r²SCAN predicts that HfCr47C48 (P-62m, no. 189) has a computed E_g of 0.00 eV.
r²SCAN gives delafossite SmCuO2 an E_form of -2.50 eV per atom.
r2SCAN+rVV10 gives the Cd5Te4Se (100) surface (Imm2, no. 44) a surface energy per unit area of 0.38 J/m2.
r2SCANh gives Cu16Al16TeSe16S15 (C2, no. 5) a computed E_g of 2.53 eV.